{"formula": "2×1-reconstructed Si(001) with rebonded SB steps, otherwise H-terminated", "case": "reaction Si2H6(g) → SiH3* + SiH3* (dissociative adsorption) at two neighbouring rebonded atoms at a step's foot (bare Ge and bare Ge), 4.73 nm² cell", "xc": "transition-state theory on RPBE//r²SCAN+rVV10", "remark": "r2SCAN+rVV10 missed its lab check on barriers", "log10 of the reaction rate per free site in s⁻¹ from the gas at 1 Torr and 400 °C": -2.7, "log10 of the reaction rate per free site in s⁻¹ from the gas at 1 Torr and 600 °C": -1.6, "log10 of the reaction rate per free site in s⁻¹ from the gas at 1 Torr and 800 °C": -0.9, "log10 of the reaction rate per free site in s⁻¹ from the gas at 1 Torr and 1000 °C": -0.4}
{"formula": "HfO₂:Mg (Pca2₁, 3.12% cation-site substitution, 1.56% of O sites vacant for charge balance)", "case": "(001) film at -3% biaxial strain, one quasi-random Hf31MgO63 cell, uniform polarization reversal through the tetragonal structure", "xc": "HSE06 on r²SCAN+rVV10 geometries", "calculated energy band gap (at the transition state) [eV]": 5.84}
{"formula": "a-In–Ga–Zn–O with cation ratio In:Ga:Zn = 2:1:1", "case": "O atom (neighbours Zn at 1.90 Å (which has 4 O), Zn at 2.01 Å (4 O), In at 2.17 Å (5 O), In at 2.25 Å (5 O); 2.56 Å from the defect) at an O vacancy holding two H (charge 0; as two H on metals; the missing O was bonded to 1 In, 1 Ga and 2 Zn; nearest metals In at 1.9 Å, Ga at 2.0 Å, Zn at 2.1 Å, Zn at 2.2 Å and Zn at 3.6 Å)", "xc": "r2SCAN", "remark": "not checked against measurements; a learned potential made the glass; with the core hole its sign may differ", "O 1s binding energy shift without final-state effects, relative to the O average in the defect-free film [eV]": 0.21, "initial-state O 1s core-level binding energy shift relative to the same atom in the defect-free structure [eV]": 0.34}
{"formula": "Ca/Hf co-doped zinc-blende GaN (16.7% Ca and 16.7% Hf, as fractions of cation sites)", "case": "stress-free, one quasi-random Ga32Ca8Hf8N48 cell", "xc": "r²SCAN+rVV10", "remark": "not checked against measurements", "lattice parameter a [Å]": 4.683}
{"formula": "gas-phase reaction Ge2H6 + NH3 → GeH3(NH2) + GeH4", "xc": "ωB97M-V//PBE0-D3(BJ)", "remark": "not checked against measurements; the barrier from the reactants' complex may be much higher", "one-step activation enthalpy at 298 K relative to the separated reactants [kJ/mol]": 179.8, "apparent Gibbs free energy barrier of the single step at 298 K and 1 bar, relative to infinitely separated reactants [kJ/mol]": 217, "apparent Gibbs free energy barrier of the single step at 500 K and 1 bar, relative to infinitely separated reactants [kJ/mol]": 243, "apparent Gibbs free energy barrier of the single step at 700 K and 1 bar, relative to infinitely separated reactants [kJ/mol]": 269}
{"formula": "a-In–Ga–Zn–O with cation ratio In:Ga:Zn = 2:1:2", "case": "O atom (bonded to 1 In, 1 Ga and 1 Zn; 2.84 Å from the defect) at interstitial H (charge -1; as H on metal; nearest metals Zn at 1.7 Å, Zn at 1.7 Å, In at 2.7 Å, In at 3.2 Å and Zn at 3.4 Å)", "xc": "r2SCAN", "remark": "such values missed their lab check; a learned potential made the glass; usually not the lowest form at this charge", "¹⁷O quadrupole coupling C_Q (eQV_zz/h) [MHz]": 5.45, "EFG asymmetry parameter η": 0.82}
{"formula": "Cl-passivated Si(111)", "case": "reaction AsH3(g) + Cl* → AsH2* + HCl(g) (exchange with a surface group; the two bonds swap partners) at a surface Si atom, 1.15 nm² cell", "xc": "HSE06-D3(BJ)//r²SCAN+rVV10", "remark": "not checked against measurements", "ΔE‡ relative to the adsorbed reactants [eV]": 2.32, "energy of the transition state with respect to the infinitely separated reactants [eV]": 2.13, "backward activation energy from the adsorbed product complex [eV]": 2.14, "largest energy rise from any state to any later state along the reaction coordinate, including product desorption [eV]": 2.32}
{"formula": "Cu3SbSe4", "sg": "I-42m", "case": "r2SCAN structure", "xc": "HSE06 + Boltzmann transport with a constant relaxation time", "remark": "the same calculation in r2SCAN missed its lab check on Hall coefficients for a constant mean free path; its Fermi surface is small, so slight doping could change this greatly", "ordinary low-field Hall coefficient R_H for B ∥ a at 295 K (negative for electrons) [×10⁻¹⁰ m³/C]": -456, "initial slope dρ_H/dB of the ordinary Hall resistivity at 295 K for B ∥ c (negative if electron-like) [×10⁻¹⁰ m³/C]": -530, "directionally averaged low-field Hall coefficient R_0 at T = 295 K [×10⁻¹⁰ m³/C]": -481}
{"formula": "the reaction Co(iPr-amd)* → Co(CH3CH(CH3)NC(CH3)NC(CH3)CH3)* + H* on Co/Si-terminated CoSi(100)", "case": "iPr-amd: N,N'-diisopropylacetamidinate", "xc": "rev-vdW-DF2", "remark": "this method puts whole depositions too far uphill", "reaction energy with each species adsorbed separately [eV]": 0.18}
{"formula": "bcc molybdenum", "case": "Ta_Mo", "xc": "PBEsol", "remark": "this method missed its lab check", "isotropic elastic dipole (positive for lattice expansion) [eV]": 3.5}
{"formula": "amorphous In-Ga-O with In:Ga = 1:1", "case": "In atom (neighbours O at 2.09, 2.14, 2.18, 2.19, 2.28 and 2.35 Å; nearest metal Ga at 3.02 Å; 5.27 Å from the defect) at an O vacancy (charge +1; the missing O was bonded to 3 In; nearest metals In at 2.0 Å, In at 2.1 Å, In at 2.5 Å, Ga at 3.4 Å and In at 3.4 Å)", "xc": "HSE06 on r²SCAN geometries", "remark": "not checked against measurements; a learned potential made the glass; this method's Ga and In couplings were 30 to 70% too small in two measured radicals; the isotropic part lacks core polarization; this form is never the stable one in HSE06", "isotropic hyperfine constant A_iso of ¹¹⁵In [MHz]": 32.1, "¹¹⁵In hyperfine interaction along the principal axis of weakest coupling [MHz]": 31.2, "A_mid(¹¹⁵In) (hyperfine principal value of intermediate magnitude) [MHz]": 31.5, "principal hyperfine parameter A_ii of ¹¹⁵In (largest in magnitude) [MHz]": 33.5}
{"formula": "4H-silicon carbide", "sg": "#186", "case": "As_Si–Oᵢ complex, 4H polytype, charge 0, spin 1/2, on the quasi-cubic site of Si, about C1 symmetry, nucleus: As with 4 C at 1.89 to 1.92 Å, part of the defect, 3.66 Å from the atom with the most spin", "xc": "HSE06", "remark": "this charge is never the stable one; probably depends on the cell's size; rough, as it's sensitive to the k-mesh; the isotropic part lacks core polarization; in a test radical the isotropic part was over 25% off the all-electron value", "A_iso(⁷⁵As) [MHz]": 101, "axial component T of the As-75 hyperfine tensor (A∥ = a_iso + 2T) [MHz]": 1.47}
{"formula": "P2O5-SiO2 glass with an atomic ratio Si:P of 8:1 (model composition Si₃₂P₄O₇₄)", "case": "one CO molecule", "xc": "r²SCAN on r²SCAN+rVV10 geometries", "remark": "not checked against measurements; the glass is a bond-switching model", "median over 5 cells of the minimum solution energy (relative to the free gas, negative if bound) [eV]": -0.06}
{"formula": "C₂H₄ on clean Cu(111)", "case": "coverage 1.14 per nm², intact", "xc": "RPBE", "remark": "the same calculation in r2SCAN+rVV10 missed its lab check", "adsorbate binding energy E_b (more negative = stronger binding) [eV]": 0.14}
{"formula": "amorphous InGaZnO₄", "case": "Zn atom (bonded to 4 O; 3.48 Å from the defect) at interstitial H (charge -1; as H on metal; nearest metals Ga at 1.8 Å, In at 2.0 Å, Ga at 2.9 Å, In at 2.9 Å and In at 3.0 Å)", "xc": "r2SCAN", "remark": "not checked against measurements; a learned potential made the glass; usually not the lowest form at this charge; without the cell's charged background, about 0.2 eV higher per unit of positive charge; with the core hole its sign may differ", "Zn 1s binding energy shift without final-state effects, relative to the Zn average in the defect-free film [eV]": 0.10, "initial-state Zn 1s core-level binding energy shift relative to the same atom in the defect-free structure [eV]": -0.05}
{"formula": "amorphous Ta₂O₅ surface with an OH density of 4.7 nm⁻²", "case": "reaction O-H* + Hf(NMe2)4 → O-Hf(NMe2)3* + HNMe2 (Hf(NMe2)4 = tetrakis(dimethylamido)hafnium) at a full inhibitor layer of butylphosphonic acid (bound by BuPO3H2 + OH* → PC4H10O3* + H2O; 4.7 per nm²), less one molecule per cell,, 1.27 nm² cell, gas at 10 Pa", "xc": "transition-state theory on HSE06-D3(BJ)//r²SCAN+rVV10", "remark": "not checked against measurements; a lower path may exist; from a constrained structure, not a true saddle; one patch of a glass that a learned potential made; the final products' energy is unknown; the reference layer relaxed to a lower form; the slab has a lower form; with estimated vibrations", "log₁₀ of the net reaction rate per surface site (s⁻¹) at 150 °C, side reactions ignored": -53.7, "log₁₀ of the net reaction rate per surface site (s⁻¹) at 250 °C, side reactions ignored": -44.3, "log₁₀ of the net reaction rate per surface site (s⁻¹) at 350 °C, side reactions ignored": -37.9}